Computed values

HSE06-D3(BJ)//r2SCAN+rVV10 predicts that the reaction NH2* + BuSH → SBu* + NH3 (BuSH = butanethiol) on α-cristobalite SiO2(101) with 4.9 NH2 per nm² (1.63 nm² cell) (remark: not checked against measurements; the gaseous product is hardly bound there; the slab has a lower form; the surface is metastable, as it has a lower form) has a reaction energy (from the separated reactants to the adsorbed products) of -0.03 eV.
LAK on r2SCAN geometries gives an O atom (bonded to 1 In, 1 Ga and 1 Zn; 3.35 Å from the defect) at an O vacancy holding one H (charge -1; as H on metal; the missing O was bonded to 2 In and 2 Zn; nearest metals In at 1.7 Å, Zn at 1.8 Å, In at 2.1 Å, Zn at 2.3 Å and Ga at 3.4 Å) in low-density a-InGaZnO4 (ρ = 5.24 g/cm³) (remark: such values missed their lab check; a learned potential made the glass; it may ionize in a larger cell; metals trap two of the electrons, and in HSE06 such forms are almost never as stable as charge +1; the sign means little, as η is near 1) a quadrupole coupling C_Q of ¹⁷O of -3.04 MHz.
HSE06 predicts that a stack of pseudomorphic Al0.25Ga0.75As on GaAs(001) (interface 2) (remark: the alloy is an ordered stand-in; this method missed its lab check) has a valence band offset (VBM of GaAs less that of Al0.25Ga0.75As) of 0.14 eV.
r2SCAN+rVV10 gives rearranged bare β-Si3N4(0001) after 3-for-1 replacement of nitrogen by fluorine (2.7 N replaced per nm²) (A = 1.50 nm² per surface cell) (remark: a rebuilt layer, which a real surface needn't reach; this coverage is unstable against its neighbours, or a lower structure was missed) a highest occupied level of the slab's upper half (relative to vacuum) of -7.42 eV and a lowest unoccupied level of the slab's upper half (relative to vacuum) of -2.42 eV.
HSE06 gives Ti on Zr's site in a stack of monoclinic ZrO2(010) between TiN(001) electrodes (site coordinated to 1 N and 6 O, 2.0 Å from the electrode's surface plane at interface 1, 9.2×10¹³ cm⁻²) (remark: one site in one model) a number of Bader electrons that the electrode gains from the defect of -0.26 and a Bader charge of the Ti atom of 2.16 e.
PBE0-D3(BJ)//ωB97X-D3(BJ) predicts that the gas-phase dipolar dissociation e⁻ + FeBr(CO)4 → FeBr(CO)3⁻ + CO⁺ + e⁻ (remark: not checked against measurements; the double hybrid and the other functionals disagree) has a thermochemical threshold energy at 0 K of 12.32 eV.
r2SCAN predicts that an O atom (of a hydroxyl; neighbours Zn at 2.03 Å (which has 5 O), Zn at 2.10 Å (4 O), In at 2.23 Å (5 O); H at 0.976 Å; 0.98 Å from the defect) at interstitial H (charge +1; as a hydroxyl; nearest metals Zn at 2.5 Å, Zn at 2.6 Å, In at 2.8 Å, Zn at 2.9 Å and Zn at 3.0 Å) in amorphous oxide with a metal composition of In:Ga:Zn = 2:1:2 (remark: such values missed their lab check; a learned potential made the glass) has a quadrupole coupling C_Q of ¹⁷O of -6.07 MHz and a field-gradient asymmetry η of 0.33.
PBEsol gives interstitial Cu in beta-Ga2O3 (space group C2/m) (charge +1) a distance from Cu to O (the 2 nearest O) of 1.80 Å, a stretching force constant between Cu and O (the 2 nearest O) of 17.4 eV/Å², a distance from Cu to Ga (the 2 nearest Ga) of 2.44 Å and a stretching force constant between Cu and Ga (the 2 nearest Ga) of 3.8 eV/Å².
HSE06 ΔSCF on r2SCAN+rVV10 geometries predicts that a surface Hf atom (bonded to 6 O, and to O of the adsorbate; 1.8 Å below the adsorbate-free surface's top heavy atom) beside intact adsorbed tBuCOOH on hydroxylated monoclinic HfO2(-111), with 2.3 terminal OH and 2.3 bridging OH per nm² (coverage 0.76 per nm²) (remark: its lab check passed, but had no case like this; its calibration, in a metal, may not carry over; at best metastable, as a reacted form is lower; less sure for a transition metal in a compound) has a core-level Hf 4f7/2 binding energy (from the vacuum level of the adsorbate-free surface, calibrated to one measured line) of 21.54 eV.
HISS gives an O dangling bond (backed by two Al) near the interface of amorphous Al2O3 on monolayer MoS2 (distance from interface 1 into the amorphous Al2O3: 1.8 Å) (remark: one site in one model; the glass itself may hold the carrier; the same calculation in HSE06 missed its lab check) a transition level above valence band of monolayer MoS2 (0/-1) of 0.09 eV.
RPBE ΔSCF on r2SCAN+rVV10 geometries gives an F atom (bonded to Ti) of intact adsorbed TiF4 on bare RuAl (110) substrate (adsorbed at a surface density of 1.00 × 10¹⁴ per cm²) (remark: its lab check passed, but had no case like this) a core-level F 1s binding energy (from the Fermi level, calibrated to one measured line) of 683.94 eV.
r2SCAN on r2SCAN+rVV10 geometries predicts that an F atom (bonded to 3 Mo of the surface) of reacted SiF4 (split into F3Si (on O) and F (on Mo)) on 0.5 ML O(3-fold hollow)/Mo(110)-(2×1) (adsorbed at a surface density of 0.89 × 10¹⁴ per cm²) (remark: other products may be lower) has a Bader charge of F (ground state) of -0.73 e, a Bader charge of F (with the core hole, counting its charge) of -0.07 e and an adsorbate's gain of Bader electrons with the core hole (which overstates the charge transfer) of 0.35.